Simulation summary

Ca2NiFeO6 (space group C2/m) by r²SCAN+U -> formation energy -1.99 eV atom⁻¹
monoclinic Na1 Np1 S4 Tl2 (space group P2/m) by r²SCAN+rVV10 -> formation energy -1.11 eV atom⁻¹
monoclinic Al2 Ca2 Ge3 (space group C2/m) by r2SCAN meta-GGA -> formation energy -0.52 eV atom⁻¹
monoclinic Cl4 I2 K2 Tc1 (space group C2/m) by r²SCAN+rVV10 -> formation energy -1.42 eV atom⁻¹
monoclinic Ac1 K3 O6 Y2 (space group C2/m) by r2SCAN meta-GGA -> formation energy -2.90 eV atom⁻¹
orthorhombic Cu3 Si5 Sr2 (space group Ibam) by r2SCAN meta-GGA -> formation energy -0.32 eV atom⁻¹
orthorhombic Er1 Zn3 (space group Pnma) by r2SCAN meta-GGA -> formation energy -0.41 eV atom⁻¹
triclinic Cu2 O6 Pu1 (space group P-1) by r²SCAN+U+rVV10 -> formation energy -1.41 eV atom⁻¹
monoclinic Br8 In2 Na1 Pa1 (space group P2/m) by r²SCAN+rVV10 -> formation energy -1.28 eV atom⁻¹
La3AgSiTe7 (space group P63) by r²SCAN+rVV10 -> formation energy -1.26 eV atom⁻¹
monoclinic Br5 Cd1 K1 Sn1 (space group C2/c) by r²SCAN+rVV10 -> formation energy -1.14 eV atom⁻¹
monoclinic Br8 Cd2 Pd1 (space group C2/m) by r²SCAN+rVV10 -> formation energy -0.63 eV atom⁻¹